Relaxed structures from a DFT study of In on Cd's site next to Na on Cd's site in CdTe (F-43m)

They can include metastable forms, forms that only their symmetry keeps from distorting, and reference structures, such as a clean host or a free molecule. Many lattices were held, and may come from another functional. Learned potentials proposed many of the starting structures, and made any amorphous part.

A supercell with the defect (106 Cd, 1 In, 1 Na and 108 Te atoms), relaxed in r2SCAN:
216
Lattice="0 0 19.6721 0 19.6724 0 -19.6724 0 0" pbc="T T T"
Cd -6.533 0.007 0
Cd -16.389 3.316 0.048
Cd -9.839 3.273 0.001
Cd -0.007 6.533 0
Cd -6.575 6.574 0.005
Cd -16.398 9.812 0.001
Cd -9.838 9.838 0.001
Cd -3.272 9.839 0.001
Cd -13.073 13.073 0.049
Cd -9.812 16.398 0
Cd -3.314 16.392 0.049
Te -11.49 1.627 1.639
Te -4.907 1.646 1.642
Te -8.202 4.915 1.641
Te -1.645 4.906 1.642
Te -14.721 4.956 1.648
Te -18.038 8.186 1.64
Te -11.466 8.205 1.645
Te -4.915 8.201 1.641
Te -14.756 11.456 1.642
Te -8.204 11.466 1.645
Te -1.627 11.49 1.639
Te -4.955 14.722 1.648
Te -18.02 14.775 1.629
Te -11.457 14.755 1.642
Te -14.774 18.021 1.629
Te -8.187 18.038 1.64
Te -17.98 1.713 1.688
Te -1.708 17.985 1.684
Cd -9.831 0 3.275
Cd -16.435 0.069 3.306
Cd -19.64 3.295 3.29
Cd -13.117 3.286 3.28
Cd -6.55 3.273 3.272
Cd -3.273 6.549 3.272
Cd -16.394 6.557 3.287
Cd -9.833 6.554 3.282
Cd -13.108 9.825 3.292
Cd -6.554 9.832 3.282
Cd 0 9.83 3.274
Cd -16.363 13.107 3.287
Cd -9.825 13.107 3.292
Cd -3.286 13.118 3.28
Cd -13.107 16.363 3.287
Cd -6.557 16.394 3.286
Cd -0.069 16.436 3.304
Cd -3.294 19.641 3.289
Te -14.724 1.633 4.936
Te -8.2 1.64 4.918
Te -1.643 1.643 4.904
Te -18.029 4.945 4.947
Te -11.474 4.92 4.921
Te -4.918 4.918 4.918
Te -14.754 8.2 4.925
Te -8.196 8.196 4.921
Te -1.64 8.2 4.918
Te -18.032 11.486 4.905
Te -11.475 11.475 4.922
Te -4.92 11.474 4.921
Te -1.632 14.725 4.935
Te -14.758 14.757 4.931
Te -8.199 14.753 4.925
Te -18.03 18.03 4.917
Te -11.486 18.032 4.906
Te -4.944 18.029 4.946
Cd -0.011 0.011 6.544
Cd -3.272 3.272 6.549
Cd -6.571 0.004 6.573
Cd -16.393 3.277 6.551
Cd -9.835 3.281 6.557
Cd -13.115 6.556 6.561
Cd -6.554 6.554 6.555
Cd -0.005 6.572 6.573
Cd -16.395 9.843 6.552
Cd -9.834 9.833 6.561
Cd -3.28 9.835 6.556
Cd -19.668 13.103 6.576
Cd -13.11 13.11 6.566
Cd -6.556 13.115 6.561
Cd -16.405 16.404 6.57
Cd -9.843 16.394 6.552
Cd -3.276 16.393 6.55
Cd -13.102 19.668 6.577
Te -18.035 1.639 8.192
Te -11.471 1.644 8.203
Te -4.917 1.641 8.199
Te -14.754 4.917 8.197
Te -8.198 4.92 8.196
Te -1.641 4.917 8.199
Te -18.026 8.207 8.201
Te -11.476 8.197 8.198
Te -4.92 8.198 8.196
Te -14.755 11.476 8.197
Te -8.197 11.476 8.198
Te -1.643 11.472 8.202
Te -18.033 14.755 8.204
Te -11.476 14.754 8.197
Te -4.917 14.754 8.196
Te -14.755 18.033 8.204
Te -8.206 18.026 8.201
Te -1.639 18.035 8.192
Cd -16.4 0.006 9.836
Cd -9.835 0.001 9.833
Cd -3.277 0.002 9.838
Cd -13.119 3.282 9.837
Cd -6.556 3.282 9.833
Cd -0.002 3.277 9.837
Cd -16.394 6.555 9.837
Cd -9.836 6.557 9.836
Cd -3.282 6.556 9.833
Cd -13.116 9.834 9.836
Cd -6.557 9.836 9.836
Cd -0.001 9.836 9.833
Cd -16.394 13.114 9.835
Cd -9.834 13.116 9.836
Cd -3.282 13.119 9.836
Cd -13.114 16.393 9.835
Cd -6.554 16.393 9.837
Cd -0.007 16.4 9.836
Te -14.758 1.643 11.475
Te -8.206 1.645 11.466
Te -1.636 1.636 11.483
Te -18.029 4.914 11.477
Te -11.478 4.92 11.475
Te -4.922 4.922 11.471
Te -14.755 8.198 11.477
Te -8.199 8.199 11.474
Te -1.645 8.206 11.465
Te -18.027 11.467 11.468
Te -11.476 11.475 11.474
Te -4.92 11.478 11.475
Te -14.75 14.75 11.469
Te -8.198 14.755 11.477
Te -1.643 14.758 11.475
Te -18.039 18.038 11.476
Te -11.467 18.026 11.468
Te -4.914 18.029 11.477
Cd -13.091 0.014 13.088
Cd 0 0 13.135
Cd -16.406 3.267 13.13
Cd -9.836 3.284 13.112
Cd -3.283 3.283 13.114
Cd -19.67 6.574 13.094
Cd -13.119 6.555 13.114
Cd -6.558 6.559 13.112
Cd -16.393 9.837 13.118
Cd -9.836 9.836 13.114
Cd -3.284 9.837 13.113
Cd -13.115 13.114 13.106
Cd -6.555 13.119 13.115
Cd -0.015 13.091 13.089
Cd -16.394 16.394 13.093
Cd -9.837 16.392 13.118
Cd -3.266 16.405 13.131
Cd -6.574 19.669 13.094
Te -4.951 1.645 14.722
Te -8.201 4.923 14.75
Te -1.645 4.952 14.722
Te -4.922 8.201 14.75
Te -18.028 14.725 14.712
Te -14.726 18.027 14.711
Te -18.036 1.634 14.783
Te -11.474 1.643 14.754
Te -14.758 4.918 14.753
Te -18.03 8.198 14.753
Te -11.477 8.197 14.752
Te -14.748 11.48 14.759
Te -8.197 11.477 14.752
Te -1.643 11.474 14.755
Te -11.481 14.748 14.758
Te -4.917 14.757 14.754
Te -8.199 18.029 14.753
Te -1.633 18.035 14.783
Cd -9.823 0.012 16.387
Cd -3.298 0.051 16.387
Cd -13.116 3.284 16.392
Cd -6.557 3.285 16.391
Cd -0.051 3.299 16.387
Cd -16.405 6.548 16.398
Cd -9.836 6.557 16.39
Cd -3.285 6.557 16.391
Cd -13.117 9.827 16.391
Cd -6.557 9.836 16.391
Cd -0.011 9.823 16.387
Cd -16.431 13.091 16.37
Cd -9.827 13.117 16.391
Cd -3.283 13.116 16.393
Cd -19.665 16.335 16.363
Cd -13.091 16.431 16.37
Cd -6.548 16.404 16.398
Cd -16.334 19.666 16.362
Te -8.192 1.64 18.037
Te -14.768 1.663 18.037
Te -1.701 1.701 17.969
Te -18.033 4.91 18.028
Te -11.472 4.918 18.032
Te -4.948 4.948 18.029
Te -14.753 8.193 18.028
Te -8.208 8.208 18.028
Te -1.639 8.192 18.037
Te -18.034 11.463 18.036
Te -11.475 11.475 18.024
Te -4.918 11.472 18.032
Te -14.719 14.719 18.033
Te -8.193 14.753 18.028
Te -1.662 14.768 18.037
Te -17.938 17.939 17.958
Te -11.464 18.034 18.035
Te -4.91 18.034 18.028
Cd -13.115 0.02 19.63
Cd -3.289 3.289 19.631
Cd -0.02 13.116 19.631
In -16.369 16.37 19.632
Na -19.663 0.006 19.658
Cd -13.094 6.574 19.668
Cd -6.573 13.095 19.668
